[r²SCAN+rVV10] tetragonal PbZrO4 (#88): theoretical density = 8.31 g/cm^3, energy relative to competing phases = 38 meV atom⁻¹, energy of cohesion = 5.76 eV atom⁻¹
[r²SCAN] orthorhombic La3AsS6 (#36): theoretical density = 4.12 g/cm^3, energy relative to competing phases = 54 meV atom⁻¹, energy of cohesion = 5.14 eV atom⁻¹
[r²SCAN] orthorhombic NiAl3 (nickel trialuminide) (#62): theoretical density = 4.05 g/cm^3, energy relative to competing phases = -12 meV atom⁻¹, energy of cohesion = 4.27 eV atom⁻¹, DOS at EF = 0.26 per eV per atom; vs experiment: density = 3.95 g/cm³ (ε)
[r²SCAN] rhombohedral Ti2C (dititanium carbide) (#166): theoretical density = 4.52 g/cm^3, energy relative to competing phases = 20 meV atom⁻¹, energy of cohesion = 6.38 eV atom⁻¹, DOS at EF = 0.67 per eV per atom
[r²SCAN] CaAg3In2 (C2/m): theoretical density = 7.47 g/cm^3, energy relative to competing phases = 34 meV atom⁻¹, energy of cohesion = 2.84 eV atom⁻¹, DOS at EF = 0.35 per eV per atom
[r²SCAN] La2Zn3Ga5 (Ibam): theoretical density = 6.96 g/cm^3, energy relative to competing phases = 0 meV atom⁻¹, energy of cohesion = 3.24 eV atom⁻¹, DOS at EF = 0.24 per eV per atom
[r²SCAN] triclinic Ta7Nb8C16Po (#2): theoretical density = 10.89 g/cm^3, energy relative to competing phases = 233 meV atom⁻¹, energy of cohesion = 7.63 eV atom⁻¹, DOS at EF = 0.30 per eV per atom
[r²SCAN] orthorhombic BaPdTl (#57): theoretical density = 8.64 g/cm^3, energy relative to competing phases = 58 meV atom⁻¹, energy of cohesion = 3.27 eV atom⁻¹, DOS at EF = 0.55 per eV per atom